First-principles data

Formula & Space group & Functional & Heat of formation [eV atom⁻¹] \\
\hline
Cd$_{2}$SbO$_{2}$(PO$_{4}$) & Cmc2$_{1}$ & HSE06 & -1.7 \\
Ba$_{2}$CuS & P$\bar{3}$m1 & PBE & -1.0 \\
PbSbF9 & R-3 & optB86b-vdW & -2.1 \\
CuTaTc2S4 & P-1 & r2SCAN & -0.8 \\